Within HSE06 hybrid DFT, Zr2MoSi6 (space group C222) is found to have a density of states within about 0.2 eV of the Fermi level of 0.203 states/eV per atom.
Within DFT-LDA, 1T-titanium diselenide is found to have a density of states within about 0.2 eV of the Fermi level of 0.340 states/eV per atom and a mean Fermi velocity of 3.633 10⁵ m/s.